amorphous SiO2 with 4.1 OH per nm², reaction O-H* + Mo(cht)(CO)3 → O-Mo(CO)3(cht·H)* (Mo(cht)(CO)3 = tricarbonyl(cycloheptatriene)molybdenum) at a full inhibitor layer of butylphosphonic acid (bound by BuPO3H2 + OH* → PC4H10O3* + H2O; 3.4 per nm²), less one molecule per cell,, 1.45 nm² cell, gas at 10 Pa; transition-state theory on ωB97M-V//r2SCAN+rVV10 (remark: not checked against measurements; one patch of a glass that a learned potential made; the slab has a lower form; with estimated vibrations); log10 of the rate constant of the reaction from the adsorbed state in s⁻¹ (250 °C) 0.2
NH2/NH-terminated amorphous Si3N4 (4.3 NH2/nm², 4.3 NH/nm²), reaction [C2H3O2]* + MoOF4 → F* + [C2H3O2]MoOF3 at a full inhibitor layer of acetic acid (bound by AcOH + NH2* → C2H3O2* + NH3; 4.3 per nm²), less one molecule per cell,, 1.16 nm² cell, gas at 10 Pa; transition-state theory on rev-vdW-DF2//r2SCAN+rVV10 (remark: not checked against measurements; from a constrained structure, not a true saddle; its edge-sharing tetrahedra may be unusually reactive; one patch of a glass that a learned potential made; the slab has a lower form; with estimated vibrations); log10 of the rate constant of the reaction from the adsorbed state in s⁻¹ (400 °C) -0.2